According to r²SCAN+D3(BJ), Al1 Ga2 In5 Se6 Te2 [Pm] (remark: doubtful: it includes the strain energy of another functional's geometry) has an energy of mixing from In3GaTeSe3 and Al3GaTeSe3 in the R3m structure of -3.254 meV/atom.

At the r2SCAN level, the (100) surface of CdSn4Te5 [I4] (9.8 Å film) shows an ionization energy of 4.2 eV.

At the r2SCAN level, Fe4 Mn1 Ni5 [P4/m] shows a net moment of 1.9 μB/atom.

At the r2SCAN level, neutral Rh on the Zr site in Rh1 Ta1 Zr2 [P4/mmm] (32-atom supercell) shows a density of states within about 0.4 eV of the Fermi level of 0.795 states/eV per atom.